Simulation summary

With TASK, we obtain for an O-vacancy defect with SH added, near the a-HfO2/a-In2O3 heterointerface (0.6 Å into the a-In2O3 from interface 1) (remark: one site in one model; a metastable level in HSE06; the glass itself may hold the carrier; the passivant doesn't stay bonded at the defect; the same calculation in HSE06 missed its lab check) a +2/+1 CTL referenced to the VBM of amorphous In2O3 of 0.25 eV.